a (11-20)-oriented SnSi5 surface (P3m1, no. 156) (8.0-Å-thick slab passivated with hydrogen) was studied in PBE, where its surface energy relative to the bulk and H2 molecules equals 0.070 J/m².

Within PET-MAD-S 1.6 (machine-learned potential), the (10-10) surface of wurtzite SiGe (P63mc) (6.8 Å film, hydrogen-capped) is found to have a surface energy relative to the bulk and H2 molecules of 0.279 J/m².

Within r2SCAN+D3(BJ), a (110)-oriented zinc-blende SiC surface (4.6-Å-thick slab passivated with hydrogen) (remark: doubtful: it includes the strain energy of another functional's geometry) is found to have a surface energy relative to the bulk and H2 molecules of 0.118 J/m².

a (100)-oriented ordered Sn0.25Si0.75 surface (Pmma, no. 51) (4.0-Å-thick slab passivated with hydrogen) was studied in PBE, where its surface energy relative to the bulk and H2 molecules equals 0.152 J/m².

Within PET-MAD-S 1.6 (machine-learned potential), a (0001)-oriented 4H-Ge surface (19.7-Å-thick slab passivated with hydrogen) is found to have a surface energy relative to the bulk and H2 molecules of 0.343 J/m².

The (100) surface of Ge2Si (Pmn21) (7.8 Å film, hydrogen-capped) was studied in rev-vdW-DF2 (remark: doubtful: it includes the strain energy of another functional's geometry), where its surface energy relative to the bulk and H2 molecules equals 0.395 J/m².

a (110)-oriented zinc-blende SnC surface (F-43m, no. 216) (9.0-Å-thick slab passivated with hydrogen) was studied in WC (remark: doubtful: it includes the strain energy of another functional's geometry), where its surface energy relative to the bulk and H2 molecules equals -0.282 J/m².

Within PBEsol, a (11-20)-oriented ordered Sn0.25Si0.25Ge0.5 surface (R3m, no. 160) (6.2-Å-thick slab passivated with hydrogen) is found to have a surface energy relative to the bulk and H2 molecules of 0.268 J/m².